DFT results

Crystal	Symmetry	Theory	Isotropic shear modulus μ (Hill approximation) [GPa]	Hill Young's modulus E_H [GPa]	C11 [GPa]	C12 [GPa]	C13 [GPa]	C33 [GPa]
AgBa₂P	R3m	PET-OMat-S (machine-learned potential)	12.20	30.76	40.39	17.55	9.82	38.77